Relaxed structures from a DFT study of interstitial F at the coincidence interface of tetragonal MoSi2(110) with N-terminated WC-type TaN(0001)

They can include metastable forms and reference structures, such as a clean host or a free molecule. Learned potentials proposed many of the starting structures, and made any amorphous part.

A periodic cell (FMo26N36Si52Ta27), relaxed in r2SCAN with the first 30 atoms held:
142
Lattice="9.0347 0 0 4.4959 7.8367 0 0.5034 -0.3891 24.8409" pbc="T T T"
Ta 1.524 0.861 20.766
Ta 4.496 0.863 20.803
Ta 2.999 3.505 20.783
Ta 9.02 3.482 20.843
Ta 4.472 6.081 20.781
Ta 7.511 6.122 20.767
Ta 10.539 6.083 20.791
Ta 7.519 0.87 20.866
Ta 6.007 3.479 20.857
N 9.16 1.657 22.003
N 10.509 4.342 21.984
N 4.483 4.357 21.986
N 7.504 4.51 22
N 12.018 6.946 21.991
N 2.969 1.717 22.114
N 5.902 1.678 22.077
N 5.995 6.963 22.062
N 8.972 6.95 22.118
Mo 2.975 -0.02 23.654
Si 9.589 1.343 23.716
Si 7.448 5.036 23.714
Si 5.285 6.551 23.707
Si 5.327 1.342 23.775
Si 2.987 2.552 23.764
Si 9.707 6.548 23.767
Mo 9.79 3.927 23.936
Mo 7.496 -0.088 23.971
Mo 5.165 3.935 23.969
Si 11.974 5.192 24.121
Si 7.537 2.621 24.21
Si 3.585 0.994 1.239
Si 5.887 7.561 1.176
Si 8.143 0.978 1.296
Mo 5.848 2.305 1.339
Mo 10.393 2.315 1.259
Si 3.616 3.618 1.298
Si 10.359 4.916 1.345
Si 5.837 4.957 1.296
Mo 8.119 6.24 1.259
Mo 12.649 6.244 1.343
Si 10.373 7.555 1.3
Si 8.155 3.639 1.4
Mo 2.501 0.347 3.531
Si 9.293 1.655 3.543
Si 2.477 2.945 3.535
Si 7.015 5.59 3.539
Si 9.241 6.874 3.531
Mo 7.016 0.355 3.56
Si 4.755 1.654 3.569
Si 6.991 2.949 3.573
Mo 4.752 4.262 3.561
Mo 9.269 4.269 3.561
Si 11.547 5.588 3.555
Si 4.739 6.879 3.554
Si 3.621 0.98 5.808
Si 8.147 0.983 5.814
Mo 5.895 2.291 5.813
Mo 10.41 2.297 5.8
Si 3.645 3.611 5.81
Si 8.166 3.607 5.818
Si 5.876 4.906 5.797
Si 10.406 4.907 5.811
Mo 8.148 6.216 5.795
Mo 12.663 6.224 5.808
Si 5.893 7.53 5.815
Si 10.416 7.53 5.813
Mo 4.77 4.259 8.039
Si 7.055 5.56 8.036
Si 9.28 6.855 8.046
Mo 2.52 0.324 8.062
Mo 7.045 0.329 8.089
Si 4.766 1.641 8.077
Si 9.303 1.62 8.097
Si 2.494 2.917 8.05
Si 7.023 2.94 8.053
Mo 9.306 4.247 8.056
Si 11.556 5.556 8.092
Si 4.774 6.866 8.098
Mo 5.893 2.331 10.205
Si 3.604 3.504 10.198
Si 8.225 3.581 10.226
Si 10.301 7.611 10.25
Mo 10.422 2.253 10.329
Si 5.964 4.996 10.264
Mo 12.771 6.113 10.262
Mo 8.172 6.184 10.273
Si 3.616 0.981 10.385
Si 10.454 4.783 10.395
Si 8.135 1.089 10.461
Si 5.975 7.476 10.464
F 5.937 4.005 11.697
Si 6.401 1.022 12.246
Mo 10.653 6.328 12.316
Si 3.79 5.144 12.415
Mo 8.858 -0.01 12.615
Si 8.001 5.79 12.655
Si 10.555 2.621 12.842
N 10.502 4.242 13.746
N 5.996 1.714 13.785
N 9.122 1.818 13.772
N 2.828 1.851 13.806
N 4.399 4.403 13.821
N 7.559 4.502 13.785
N 8.997 6.867 13.786
N 5.956 6.998 13.845
N 11.962 6.931 13.932
Ta 4.444 0.898 14.991
Ta 5.992 3.508 14.981
Ta 1.475 0.852 15.087
Ta 7.535 0.924 15.079
Ta 2.993 3.493 15.101
Ta 8.949 3.538 15.058
Ta 4.495 6.126 15.098
Ta 7.462 6.145 15.129
Ta 10.481 6.06 15.12
N 2.994 1.747 16.526
N 5.991 1.751 16.481
N 4.504 4.363 16.517
N 7.484 4.371 16.516
N 10.492 4.356 16.529
N 9.001 6.989 16.52
N 8.995 1.75 16.553
N 5.964 6.978 16.572
N 12.006 6.993 16.56
Ta 1.484 0.882 17.942
Ta 4.501 0.882 17.922
Ta 2.989 3.486 17.936
Ta 5.995 3.489 17.924
Ta 8.999 3.487 17.945
Ta 4.479 6.1 17.946
Ta 7.491 6.105 17.95
Ta 7.502 0.882 17.953
Ta 10.504 6.108 17.951
N 3.002 1.756 19.338
N 4.498 4.352 19.329
N 10.511 4.353 19.336
N 5.981 6.968 19.334
N 9.016 6.976 19.344
N 12.012 6.974 19.342
N 6 1.748 19.369
N 9.02 1.748 19.357
N 7.5 4.358 19.352

A periodic cell (FMo26N36Si52Ta27), relaxed in r2SCAN with the first 30 atoms held:
142
Lattice="9.0347 0 0 4.4959 7.8367 0 0.5034 -0.3891 24.8409" pbc="T T T"
Ta 1.524 0.861 20.766
Ta 4.496 0.863 20.803
Ta 2.999 3.505 20.783
Ta 9.02 3.482 20.843
Ta 4.472 6.081 20.781
Ta 7.511 6.122 20.767
Ta 10.539 6.083 20.791
Ta 7.519 0.87 20.866
Ta 6.007 3.479 20.857
N 9.16 1.657 22.003
N 10.509 4.342 21.984
N 4.483 4.357 21.986
N 7.504 4.51 22
N 12.018 6.946 21.991
N 2.969 1.717 22.114
N 5.902 1.678 22.077
N 5.995 6.963 22.062
N 8.972 6.95 22.118
Mo 2.975 -0.02 23.654
Si 9.589 1.343 23.716
Si 7.448 5.036 23.714
Si 5.285 6.551 23.707
Si 5.327 1.342 23.775
Si 2.987 2.552 23.764
Si 9.707 6.548 23.767
Mo 9.79 3.927 23.936
Mo 7.496 -0.088 23.971
Mo 5.165 3.935 23.969
Si 11.974 5.192 24.121
Si 7.537 2.621 24.21
Si 3.578 0.996 1.236
Si 5.88 7.563 1.176
Si 8.137 0.98 1.296
Mo 5.841 2.307 1.336
Mo 10.386 2.318 1.256
Si 3.61 3.62 1.297
Si 10.353 4.919 1.344
Si 5.83 4.959 1.296
Mo 8.112 6.243 1.256
Mo 12.642 6.246 1.342
Si 10.366 7.557 1.298
Si 8.148 3.642 1.4
Mo 2.487 0.351 3.528
Si 9.281 1.66 3.542
Si 2.463 2.949 3.533
Si 7.002 5.594 3.538
Si 9.228 6.878 3.528
Mo 7.003 0.36 3.557
Si 4.741 1.658 3.565
Si 6.978 2.953 3.569
Mo 4.739 4.264 3.557
Mo 9.256 4.274 3.559
Si 11.533 5.591 3.556
Si 4.725 6.882 3.552
Si 3.599 0.987 5.805
Si 8.131 0.99 5.811
Mo 5.876 2.299 5.807
Mo 10.391 2.304 5.797
Si 3.62 3.615 5.805
Si 8.15 3.614 5.813
Si 5.857 4.911 5.799
Si 10.386 4.912 5.821
Mo 8.13 6.222 5.79
Mo 12.644 6.227 5.803
Si 5.87 7.538 5.808
Si 10.397 7.535 5.807
Si 7.014 2.944 8.041
Mo 4.726 4.275 8.036
Si 7.033 5.585 8.013
Si 9.268 6.864 8.048
Mo 2.489 0.333 8.055
Mo 7.034 0.323 8.072
Si 4.739 1.648 8.054
Si 9.28 1.635 8.094
Si 2.469 2.933 8.081
Mo 9.275 4.253 8.07
Si 11.53 5.563 8.093
Si 4.741 6.877 8.094
Si 5.971 4.941 10.145
Mo 5.855 2.338 10.153
Si 3.568 0.981 10.338
Mo 10.389 2.263 10.329
Si 3.633 3.518 10.324
Si 8.142 3.616 10.301
Mo 8.177 6.215 10.257
Mo 12.653 6.199 10.294
Si 10.245 7.658 10.261
Si 8.106 1.12 10.417
Si 10.436 4.784 10.376
Si 5.951 7.459 10.456
F 5.965 4.715 12.042
Si 6.427 1.126 12.232
Si 4.298 4.836 12.243
Mo 10.762 6.377 12.286
Mo 8.791 -0.016 12.572
Si 8.149 5.755 12.646
Si 10.558 2.623 12.839
N 10.524 4.245 13.737
N 5.998 1.729 13.801
N 9.128 1.805 13.767
N 2.827 1.855 13.813
N 7.629 4.498 13.8
N 9.049 6.882 13.77
N 4.41 4.375 13.869
N 11.97 6.945 13.925
N 5.916 7.005 13.856
Ta 4.456 0.9 14.996
Ta 6.017 3.504 15.013
Ta 1.483 0.838 15.081
Ta 7.549 0.929 15.08
Ta 3.005 3.497 15.102
Ta 8.974 3.537 15.062
Ta 4.496 6.112 15.104
Ta 10.508 6.06 15.117
Ta 7.468 6.153 15.111
N 3.004 1.743 16.529
N 6.002 1.749 16.489
N 4.513 4.361 16.529
N 7.505 4.372 16.519
N 10.505 4.356 16.532
N 9.01 6.989 16.515
N 9.008 1.746 16.555
N 5.977 6.971 16.571
N 12.015 6.99 16.559
Ta 1.492 0.878 17.941
Ta 4.507 0.881 17.923
Ta 2.998 3.484 17.938
Ta 6.005 3.488 17.931
Ta 9.009 3.486 17.946
Ta 4.487 6.099 17.948
Ta 7.501 6.104 17.945
Ta 10.511 6.107 17.949
Ta 7.511 0.88 17.955
N 3.006 1.755 19.339
N 4.503 4.351 19.332
N 10.516 4.354 19.336
N 5.987 6.966 19.334
N 9.019 6.974 19.343
N 12.016 6.974 19.343
N 6.004 1.747 19.372
N 9.025 1.747 19.358
N 7.507 4.359 19.353

A periodic cell (FMo26N36Si52Ta27), relaxed in r2SCAN with the first 30 atoms held:
142
Lattice="9.0347 0 0 4.4959 7.8367 0 0.5034 -0.3891 24.8409" pbc="T T T"
Ta 1.524 0.861 20.766
Ta 4.496 0.863 20.803
Ta 2.999 3.505 20.783
Ta 9.02 3.482 20.843
Ta 4.472 6.081 20.781
Ta 7.511 6.122 20.767
Ta 10.539 6.083 20.791
Ta 7.519 0.87 20.866
Ta 6.007 3.479 20.857
N 9.16 1.657 22.003
N 10.509 4.342 21.984
N 4.483 4.357 21.986
N 7.504 4.51 22
N 12.018 6.946 21.991
N 2.969 1.717 22.114
N 5.902 1.678 22.077
N 5.995 6.963 22.062
N 8.972 6.95 22.118
Mo 2.975 -0.02 23.654
Si 9.589 1.343 23.716
Si 7.448 5.036 23.714
Si 5.285 6.551 23.707
Si 5.327 1.342 23.775
Si 2.987 2.552 23.764
Si 9.707 6.548 23.767
Mo 9.79 3.927 23.936
Mo 7.496 -0.088 23.971
Mo 5.165 3.935 23.969
Si 11.974 5.192 24.121
Si 7.537 2.621 24.21
Si 3.577 0.991 1.235
Si 5.878 7.557 1.176
Si 8.135 0.975 1.296
Mo 5.839 2.303 1.335
Mo 10.384 2.312 1.255
Si 3.608 3.614 1.296
Si 10.351 4.913 1.345
Si 5.829 4.954 1.295
Mo 8.111 6.237 1.256
Mo 12.64 6.24 1.342
Si 10.364 7.551 1.298
Si 8.147 3.636 1.401
Mo 2.484 0.341 3.526
Si 9.276 1.649 3.54
Si 2.46 2.939 3.531
Si 6.999 5.584 3.539
Si 9.225 6.868 3.531
Mo 7 0.349 3.556
Si 4.739 1.648 3.565
Si 6.976 2.943 3.571
Mo 4.735 4.256 3.557
Mo 9.253 4.262 3.56
Si 11.528 5.582 3.557
Si 4.721 6.872 3.551
Si 3.599 0.971 5.804
Si 8.125 0.976 5.814
Mo 5.876 2.281 5.807
Mo 10.386 2.289 5.794
Si 3.618 3.603 5.795
Si 8.144 3.6 5.819
Si 5.853 4.895 5.801
Si 10.38 4.898 5.826
Mo 8.126 6.206 5.793
Mo 12.636 6.216 5.805
Si 5.866 7.519 5.797
Si 10.393 7.521 5.808
Mo 2.485 0.31 8.038
Si 2.461 2.9 8.044
Mo 4.731 4.243 8.017
Si 7.019 5.552 8.033
Mo 7.017 0.318 8.09
Si 4.749 1.636 8.054
Si 9.276 1.616 8.09
Si 7.005 2.94 8.065
Mo 9.272 4.233 8.076
Si 11.53 5.539 8.099
Si 9.259 6.839 8.051
Si 4.744 6.857 8.091
Si 3.559 0.913 10.245
Mo 5.854 2.327 10.197
Si 3.538 3.554 10.249
Si 5.952 4.909 10.175
Mo 10.391 2.251 10.328
Si 8.126 3.603 10.35
Mo 12.759 6.088 10.261
Mo 8.144 6.179 10.266
Si 10.248 7.621 10.295
Si 8.098 1.103 10.367
Si 10.421 4.783 10.41
Si 5.947 7.435 10.489
F 4.375 3.068 11.725
Si 6.515 1.044 12.246
Mo 10.679 6.337 12.321
Mo 8.887 0.067 12.508
Si 3.931 5.312 12.485
Si 7.979 5.806 12.646
Si 10.556 2.636 12.84
N 10.52 4.253 13.75
N 6.017 1.715 13.777
N 9.141 1.844 13.783
N 2.829 1.877 13.818
N 7.551 4.507 13.77
N 9.011 6.871 13.775
N 4.458 4.466 13.857
N 12.008 6.912 13.91
N 5.98 7.019 13.876
Ta 4.466 0.909 14.985
Ta 6.013 3.511 14.986
Ta 1.491 0.853 15.079
Ta 7.551 0.917 15.076
Ta 3.029 3.517 15.093
Ta 8.954 3.55 15.054
Ta 4.515 6.147 15.135
Ta 10.5 6.062 15.112
Ta 7.48 6.154 15.131
N 3.011 1.755 16.524
N 6.006 1.753 16.481
N 4.521 4.372 16.531
N 7.497 4.373 16.519
N 10.507 4.359 16.524
N 9.015 6.994 16.519
N 9.009 1.757 16.55
N 5.987 6.986 16.587
N 12.017 6.994 16.561
Ta 1.496 0.888 17.942
Ta 4.512 0.887 17.92
Ta 3.001 3.491 17.934
Ta 6.007 3.491 17.928
Ta 9.01 3.491 17.943
Ta 10.514 6.112 17.949
Ta 7.513 0.887 17.952
Ta 4.491 6.106 17.956
Ta 7.504 6.109 17.952
N 3.009 1.759 19.337
N 4.505 4.353 19.332
N 10.518 4.356 19.335
N 5.99 6.971 19.337
N 9.022 6.978 19.343
N 12.016 6.978 19.343
N 6.006 1.749 19.369
N 9.026 1.751 19.357
N 7.508 4.36 19.353

A periodic cell (FMo26N36Si52Ta27), relaxed in r2SCAN with the first 30 atoms held:
142
Lattice="9.0347 0 0 4.4959 7.8367 0 0.5034 -0.3891 24.8409" pbc="T T T"
Ta 1.524 0.861 20.766
Ta 4.496 0.863 20.803
Ta 2.999 3.505 20.783
Ta 9.02 3.482 20.843
Ta 4.472 6.081 20.781
Ta 7.511 6.122 20.767
Ta 10.539 6.083 20.791
Ta 7.519 0.87 20.866
Ta 6.007 3.479 20.857
N 9.16 1.657 22.003
N 10.509 4.342 21.984
N 4.483 4.357 21.986
N 7.504 4.51 22
N 12.018 6.946 21.991
N 2.969 1.717 22.114
N 5.902 1.678 22.077
N 5.995 6.963 22.062
N 8.972 6.95 22.118
Mo 2.975 -0.02 23.654
Si 9.589 1.343 23.716
Si 7.448 5.036 23.714
Si 5.285 6.551 23.707
Si 5.327 1.342 23.775
Si 2.987 2.552 23.764
Si 9.707 6.548 23.767
Mo 9.79 3.927 23.936
Mo 7.496 -0.088 23.971
Mo 5.165 3.935 23.969
Si 11.974 5.192 24.121
Si 7.537 2.621 24.21
Si 3.571 0.991 1.236
Si 5.874 7.558 1.177
Si 8.129 0.975 1.297
Mo 5.835 2.304 1.339
Mo 10.379 2.313 1.261
Si 3.604 3.616 1.296
Si 10.346 4.914 1.345
Si 5.824 4.954 1.297
Mo 8.106 6.238 1.262
Mo 12.635 6.241 1.347
Si 10.36 7.552 1.298
Si 8.142 3.637 1.402
Mo 2.474 0.342 3.534
Si 9.266 1.65 3.537
Si 2.451 2.94 3.532
Si 6.991 5.586 3.541
Si 9.214 6.869 3.535
Mo 6.989 0.351 3.564
Si 4.731 1.649 3.566
Si 6.966 2.944 3.575
Mo 4.727 4.256 3.563
Mo 9.243 4.264 3.566
Si 11.52 5.584 3.558
Si 4.712 6.872 3.557
Si 3.585 0.97 5.803
Si 8.11 0.976 5.817
Mo 5.86 2.285 5.82
Mo 10.371 2.288 5.796
Si 3.61 3.608 5.799
Si 8.129 3.603 5.825
Si 5.841 4.899 5.804
Si 10.364 4.902 5.823
Mo 8.111 6.21 5.806
Mo 12.623 6.216 5.815
Si 5.851 7.52 5.808
Si 10.379 7.523 5.814
Si 2.424 2.896 7.998
Mo 4.723 4.263 8.046
Mo 2.464 0.313 8.057
Mo 7.005 0.313 8.103
Si 4.734 1.633 8.061
Si 9.249 1.614 8.09
Si 6.981 2.946 8.077
Mo 9.25 4.235 8.077
Si 11.507 5.549 8.102
Si 6.996 5.557 8.061
Si 9.243 6.842 8.059
Si 4.721 6.852 8.111
Si 3.463 3.556 10.087
Mo 5.815 2.327 10.212
Si 3.541 0.932 10.278
Mo 10.37 2.252 10.313
Si 8.132 3.598 10.334
Si 5.985 4.903 10.333
Mo 12.653 6.148 10.311
Mo 8.141 6.185 10.274
Si 10.219 7.632 10.309
Si 8.079 1.113 10.392
Si 10.388 4.779 10.428
Si 5.918 7.459 10.446
F 4.299 3.115 11.868
Si 4.548 4.849 12.235
Si 6.493 1.062 12.255
Mo 10.759 6.339 12.317
Mo 8.785 -0.02 12.53
Si 8.014 5.786 12.65
Si 10.543 2.622 12.839
N 10.528 4.259 13.722
N 6.015 1.729 13.786
N 9.14 1.807 13.761
N 2.829 1.87 13.81
N 7.567 4.504 13.775
N 9.044 6.875 13.756
N 5.946 6.995 13.85
N 4.519 4.47 13.883
N 11.997 6.946 13.928
Ta 4.464 0.909 14.988
Ta 6.039 3.504 15.014
Ta 1.499 0.85 15.076
Ta 7.564 0.934 15.081
Ta 3.04 3.522 15.073
Ta 8.978 3.548 15.05
Ta 4.513 6.14 15.124
Ta 10.515 6.061 15.112
Ta 7.486 6.163 15.124
N 3.014 1.758 16.518
N 6.013 1.752 16.487
N 9.023 1.758 16.547
N 4.531 4.372 16.53
N 7.514 4.376 16.519
N 10.518 4.359 16.519
N 9.023 6.998 16.515
N 5.994 6.982 16.576
N 12.022 6.998 16.563
Ta 1.502 0.887 17.939
Ta 4.515 0.887 17.92
Ta 3.007 3.492 17.929
Ta 6.013 3.492 17.933
Ta 9.018 3.492 17.942
Ta 7.51 6.109 17.948
Ta 10.519 6.114 17.947
Ta 7.519 0.886 17.955
Ta 4.496 6.106 17.953
N 3.011 1.76 19.336
N 4.507 4.354 19.332
N 10.522 4.357 19.333
N 5.993 6.97 19.335
N 9.025 6.978 19.343
N 12.018 6.978 19.344
N 6.008 1.748 19.371
N 9.031 1.752 19.357
N 7.513 4.361 19.352

A periodic cell (FMo26N36Si52Ta27), relaxed in r2SCAN with the first 30 atoms held:
142
Lattice="9.0347 0 0 4.4959 7.8367 0 0.5034 -0.3891 24.8409" pbc="T T T"
Ta 1.524 0.861 20.766
Ta 4.496 0.863 20.803
Ta 2.999 3.505 20.783
Ta 9.02 3.482 20.843
Ta 4.472 6.081 20.781
Ta 7.511 6.122 20.767
Ta 10.539 6.083 20.791
Ta 7.519 0.87 20.866
Ta 6.007 3.479 20.857
N 9.16 1.657 22.003
N 10.509 4.342 21.984
N 4.483 4.357 21.986
N 7.504 4.51 22
N 12.018 6.946 21.991
N 2.969 1.717 22.114
N 5.902 1.678 22.077
N 5.995 6.963 22.062
N 8.972 6.95 22.118
Mo 2.975 -0.02 23.654
Si 9.589 1.343 23.716
Si 7.448 5.036 23.714
Si 5.285 6.551 23.707
Si 5.327 1.342 23.775
Si 2.987 2.552 23.764
Si 9.707 6.548 23.767
Mo 9.79 3.927 23.936
Mo 7.496 -0.088 23.971
Mo 5.165 3.935 23.969
Si 11.974 5.192 24.121
Si 7.537 2.621 24.21
Si 3.561 1.034 1.239
Si 5.864 7.599 1.177
Si 8.119 1.015 1.3
Mo 5.824 2.345 1.342
Mo 10.367 2.355 1.265
Si 3.595 3.656 1.3
Si 5.815 4.994 1.295
Si 10.333 4.956 1.346
Mo 8.096 6.282 1.263
Mo 12.626 6.282 1.346
Si 10.35 7.593 1.3
Si 8.129 3.683 1.401
Mo 2.457 0.422 3.539
Si 9.248 1.729 3.546
Si 2.431 3.018 3.534
Si 6.973 5.665 3.542
Si 9.195 6.947 3.535
Mo 6.972 0.427 3.565
Si 4.713 1.728 3.576
Si 6.945 3.022 3.576
Mo 4.707 4.337 3.565
Mo 9.223 4.342 3.568
Si 11.5 5.662 3.558
Si 4.694 6.953 3.554
Si 3.556 1.088 5.815
Si 8.079 1.094 5.819
Mo 5.831 2.395 5.822
Mo 10.344 2.405 5.81
Si 3.579 3.718 5.799
Si 8.096 3.715 5.824
Si 5.813 5.011 5.803
Si 10.335 5.015 5.823
Mo 8.083 6.325 5.809
Mo 12.594 6.336 5.816
Si 5.83 7.64 5.813
Si 10.349 7.64 5.818
Mo 4.699 4.381 8.024
Mo 2.438 0.467 8.085
Mo 6.945 0.497 8.121
Si 4.687 1.795 8.081
Si 9.215 1.77 8.088
Si 2.408 3.055 8.05
Si 6.944 3.094 8.104
Mo 9.214 4.385 8.072
Si 6.963 5.704 8.053
Si 11.475 5.706 8.082
Si 4.682 7.01 8.089
Si 9.189 6.998 8.064
Si 3.509 3.703 10.18
Si 5.818 5.126 10.209
Mo 12.587 6.313 10.222
Si 5.679 -0.056 10.294
Mo 10.336 2.409 10.312
Si 10.299 4.934 10.33
Mo 8.057 6.387 10.293
Si 3.499 1.172 10.394
Si 8.058 1.268 10.387
Mo 5.794 2.596 10.356
Si 8.106 3.802 10.381
Si 5.802 7.615 10.418
F 12.401 5.306 12.067
Si 6.448 1.107 12.276
Mo 10.674 6.404 12.269
Mo 8.734 0.118 12.488
Si 7.587 6.739 12.616
Si 5.929 3.758 12.683
Si 10.619 2.634 12.821
N 9.149 1.758 13.724
N 7.353 4.246 13.747
N 10.522 4.215 13.727
N 6.156 6.949 13.687
N 8.992 6.932 13.722
N 2.881 1.802 13.76
N 4.676 4.231 13.835
N 6.022 1.67 13.871
N 12.043 6.947 13.881
Ta 4.462 0.854 15.038
Ta 8.976 3.466 15.013
Ta 4.55 6.025 15.025
Ta 1.527 0.81 15.063
Ta 7.578 0.833 15.109
Ta 3.053 3.47 15.051
Ta 7.52 6.008 15.106
Ta 10.52 6.009 15.065
Ta 6.027 3.389 15.195
N 3.011 1.718 16.51
N 9.038 1.712 16.533
N 4.525 4.335 16.542
N 7.525 4.311 16.548
N 10.528 4.321 16.501
N 6.007 6.912 16.509
N 9.026 6.939 16.503
N 12.036 6.928 16.529
N 6.019 1.665 16.556
Ta 1.506 0.846 17.925
Ta 4.515 0.841 17.937
Ta 3.005 3.461 17.925
Ta 9.031 3.455 17.936
Ta 4.503 6.07 17.923
Ta 7.517 6.07 17.937
Ta 10.525 6.071 17.93
Ta 7.53 0.84 17.963
Ta 6.018 3.453 17.986
N 3.009 1.739 19.336
N 4.501 4.342 19.335
N 10.525 4.337 19.327
N 5.994 6.947 19.323
N 12.025 6.946 19.334
N 9.027 6.951 19.34
N 6.014 1.718 19.386
N 9.037 1.729 19.354
N 7.526 4.342 19.36

A periodic cell (Mo26N36Si52Ta27), relaxed in r2SCAN with the first 30 atoms held:
141
Lattice="9.0347 0 0 4.4959 7.8367 0 0.5034 -0.3891 24.8409" pbc="T T T"
Ta 1.524 0.861 20.766
Ta 4.496 0.863 20.803
Ta 2.999 3.505 20.783
Ta 9.02 3.482 20.843
Ta 4.472 6.081 20.781
Ta 7.511 6.122 20.767
Ta 10.539 6.083 20.791
Ta 7.519 0.87 20.866
Ta 6.007 3.479 20.857
N 9.16 1.657 22.003
N 10.509 4.342 21.984
N 4.483 4.357 21.986
N 7.504 4.51 22
N 12.018 6.946 21.991
N 2.969 1.717 22.114
N 5.902 1.678 22.077
N 5.995 6.963 22.062
N 8.972 6.95 22.118
Mo 2.975 -0.02 23.654
Si 9.589 1.343 23.716
Si 7.448 5.036 23.714
Si 5.285 6.551 23.707
Si 5.327 1.342 23.775
Si 2.987 2.552 23.764
Si 9.707 6.548 23.767
Mo 9.79 3.927 23.936
Mo 7.496 -0.088 23.971
Mo 5.165 3.935 23.969
Si 11.974 5.192 24.121
Si 7.537 2.621 24.21
Si 3.563 1.037 1.249
Si 5.866 7.601 1.184
Si 8.121 1.017 1.306
Mo 5.827 2.348 1.347
Mo 10.37 2.358 1.271
Si 3.597 3.659 1.307
Si 5.816 4.996 1.302
Mo 8.098 6.285 1.269
Si 10.353 7.595 1.307
Si 8.13 3.684 1.408
Si 10.335 4.959 1.352
Mo 12.627 6.284 1.351
Mo 2.461 0.426 3.549
Si 2.435 3.023 3.548
Si 9.199 6.951 3.547
Mo 6.976 0.432 3.574
Si 4.718 1.733 3.588
Si 9.253 1.734 3.56
Si 6.949 3.027 3.588
Mo 4.711 4.34 3.577
Mo 9.226 4.347 3.578
Si 6.975 5.669 3.555
Si 11.504 5.666 3.57
Si 4.697 6.956 3.567
Si 3.562 1.097 5.827
Si 8.086 1.1 5.833
Mo 5.837 2.404 5.838
Mo 10.352 2.411 5.823
Si 3.582 3.725 5.826
Si 8.103 3.724 5.842
Si 5.818 5.019 5.826
Si 10.341 5.019 5.841
Mo 8.088 6.331 5.821
Mo 12.6 6.341 5.831
Si 5.835 7.646 5.832
Si 10.354 7.645 5.831
Mo 2.443 0.477 8.097
Mo 6.956 0.497 8.13
Si 4.696 1.807 8.097
Si 9.226 1.782 8.101
Si 2.433 3.077 8.11
Si 6.955 3.106 8.118
Mo 4.702 4.393 8.058
Mo 9.225 4.395 8.091
Si 6.963 5.709 8.088
Si 11.48 5.699 8.11
Si 4.684 7.009 8.106
Si 9.197 7.001 8.073
Si 5.661 -0.024 10.292
Mo 10.34 2.414 10.326
Si 3.548 3.798 10.335
Si 5.78 5.151 10.297
Mo 8.069 6.399 10.299
Mo 12.584 6.367 10.271
Si 3.509 1.213 10.383
Si 8.06 1.318 10.401
Mo 5.812 2.596 10.353
Si 8.123 3.831 10.386
Si 10.351 4.925 10.394
Si 5.84 7.643 10.389
Mo 10.744 6.445 12.238
Si 6.442 1.131 12.267
Mo 8.707 0.032 12.435
Si 7.595 6.768 12.621
Si 5.916 3.818 12.65
Si 10.58 2.611 12.831
N 9.156 1.743 13.748
N 10.527 4.208 13.716
N 7.339 4.252 13.738
N 6.145 6.952 13.682
N 2.865 1.79 13.765
N 4.639 4.258 13.787
N 8.968 6.927 13.752
N 12.051 6.882 13.85
N 6.017 1.652 13.871
Ta 4.458 0.845 15.038
Ta 3.052 3.468 15.037
Ta 8.966 3.462 15.012
Ta 4.545 6.022 15.028
Ta 1.52 0.8 15.069
Ta 7.581 0.82 15.087
Ta 7.51 6.002 15.105
Ta 10.507 6.001 15.053
Ta 6.01 3.385 15.168
N 3.006 1.713 16.51
N 6.018 1.662 16.543
N 9.034 1.708 16.526
N 4.518 4.329 16.531
N 7.516 4.301 16.54
N 10.523 4.316 16.494
N 6.008 6.91 16.514
N 9.021 6.932 16.504
N 12.034 6.924 16.518
Ta 1.504 0.843 17.926
Ta 4.513 0.839 17.935
Ta 3.002 3.458 17.921
Ta 9.026 3.451 17.932
Ta 4.501 6.067 17.921
Ta 7.514 6.065 17.936
Ta 10.523 6.069 17.924
Ta 7.527 0.837 17.954
Ta 6.014 3.448 17.976
N 3.008 1.738 19.335
N 4.5 4.339 19.332
N 10.523 4.335 19.325
N 5.992 6.944 19.323
N 9.027 6.948 19.338
N 12.023 6.944 19.331
N 6.014 1.716 19.382
N 9.033 1.727 19.352
N 7.523 4.339 19.358
